HSE06 on r2SCAN+rVV10 geometries run on wurtzite Al0.67Sc0.33N with Ca on 2.08% of the cation sites and O on 2.08% of the anion sites, no applied stress, one quasirandom Al31Sc16CaN47O supercell, single-domain homogeneous reversal by way of the h-BN-type structure (remark: not checked against measurements) finished: ferroelectric switching barrier = 84.4 meV per formula unit
r2SCAN+rVV10 run on polar orthorhombic ZrO2 (space group 29) with cation-site Ga at 6.25% and compensating O vacancies on 1.56% of the O sublattice, no applied stress, one quasirandom Zr30Ga2O63 supercell, lowest-energy route found for polarity inversion of 32 f.u., path unconstrained (remark: not checked against measurements) finished: ferroelectric switching barrier = 24.1 meV per formula unit